Calculations on L12 MnNi3 (Pm-3m) with r2SCAN yield a bulk modulus of 190 GPa.
Calculations on BaZn₃O₄ (P3₁21) with r2SCAN+rVV10 yield a bulk modulus of 122 GPa.
Calculations on Zn₂Ti₃O₈ (P2₁/c) with r2SCAN yield a bulk modulus of 214 GPa.
With r2SCAN, we obtain for Li₂Mg₂₇Zn₈Hf₂O₄₀ (P1) a bulk modulus of 164 GPa.
Calculations on BaNb2O6 (P-31m) with r2SCAN yield a bulk modulus of 94 GPa.
Calculations on Ti2WC2N (P63/mmc) with r2SCAN yield a bulk modulus of 318 GPa.
With r2SCAN, we obtain for Sr₈Ti₇SiO₂₄ (Pm-3m) a bulk modulus of 193 GPa.
Calculations on W₂MoO₉ (P-1) with r2SCAN+U yield a bulk modulus of 82 GPa.
With r2SCAN, we obtain for ZnGeF₆ (zinc hexafluorogermanate) (R-3) a bulk modulus of 36 GPa.
With r2SCAN, we obtain for Sc₂TiO₅ (Pnma) a bulk modulus of 181 GPa.
Calculations on Sc4TiN5 (I4/mmm) with r2SCAN yield a bulk modulus of 226 GPa.
Calculations on Fe₃Cd (P4₂/mcm) with r2SCAN yield a bulk modulus of 123 GPa.